When a surface O atom (bonded to 3 Zn; accepting an H bond from O; 1.6 Å below the surface's top heavy atom; one of 4 alike) of hydroxylated wurtzite ZnO(10-10), with 3.0 terminal OH, 3.0 bridging OH and 3.0 H2O per nm² is calculated with PBEsol ΔSCF on r2SCAN+rVV10 geometries, the core-level O 1s binding energy (from the vacuum level, calibrated to one measured line) is 534.84 eV and the core-level O 1s binding-energy shift (relative to the substrate's own line) is -0.21 eV.
We ran r2SCAN on HSE06 geometries on a pair made of a vacancy on the Si sublattice and a C-on-Si antisite in 4H-carborundum (4H polytype, charge -2, spin 1, on the hexagonal site of Si and the quasi-cubic site of Si, about C1 symmetry, nucleus: C with 4 C at 1.57 to 1.69 Å, part of the defect, 1.57 Å from the atom with the most spin) (remark: in a test radical the isotropic part was over 25% off the all-electron value) and found that its isotropic ¹³C hyperfine coupling a is -14.4 MHz and its axial ¹³C hyperfine coupling b (A∥ = a + 2b) is 0.42 MHz.
We ran r2SCAN+rVV10//rev-vdW-DF2 on the reaction AlI2* + NiCl2* → AlClI2* + NiCl* on Al/Ni-terminated NiAl(110) (remark: the same calculation in rev-vdW-DF2 missed its lab check; further bonds break past the saddle) and found that its activation barrier from the separately adsorbed reactants is 0.49 eV.
We ran CCSD(T)//ωB97X-D3(BJ) on the gas-phase dissociative ionization e⁻ + BMe2(OH) → BMe(OH)⁺ + CH3 + 2 e⁻ (remark: not checked against measurements) and found that its thermochemical threshold energy at 0 K is 10.60 eV.
We ran PBEsol on the band of the bend of OH bonded to three In (the higher in wavenumber of 2 such; one mode per cell) at the reacting site after the step O-H* + HfCl4 → O-HfCl3* + HCl on hydroxylated bixbyite In2O3(111), with 3.4 bridging OH per nm² (1.8 nm² cell) (remark: not checked against measurements; the product may have lower forms) and found that its infrared intensity (per cell, field normal to the surface) is 0.0 km/mol.
When a free-standing (-111) slab of monoclinic (P21/c) ZrO2 with 6 cation layers (bare, doped with 1 Si for Zr per 44 Å² cell, dopants in the middle layers) is calculated with r2SCAN+rVV10 (remark: not checked against measurements), the solution energy (taking up α-cristobalite and giving off monoclinic ZrO2) is 2.078 eV per Si and the magnitude of the change on doping in the vacuum-level step is 0.45 eV.
When interstitial hydrogen in amorphous gallium zinc oxide (Ga:Zn = 1:2) (charge +1, hydroxyl O bonded to Ga at 1.90 and 2.24 Å and Zn at 2.28 Å, next O at 1.85 Å from H) is calculated with r²SCAN (remark: a learned potential made the glass; this method's wavenumbers just missed their lab check), the harmonic O-H stretch wavenumber is 3436 cm-1, the O-H bond length is 0.979 Å and the Bader charge of H is 0.60 e.
We ran r²SCAN on Sr-doped polar orthorhombic ZrO2 (Pca2₁) with Sr on 9.38% of cation sites and charge-compensating vacancies on 4.69% of O sites (fully relaxed Zr29Sr3O61 supercell, one special quasi-random structure) (remark: not checked against measurements) and found that its computed band gap (counting any defect levels) is 4.04 eV.